Compound; Case; Method; Remark; on-site spring constant k_min of manganese in the most compliant direction [eV/Å²]; Intermediate principal on-site spring constant k_mid of manganese [eV/Å²]; on-site spring constant k_max of manganese in the direction of greatest stiffness [eV/Å²]
cubic aluminum antimonide; Mn at the Al position, charge -1, 5 unpaired electrons; PBEsol; its small supercell probably lowers the symmetry; 6.8; 6.8; 6.9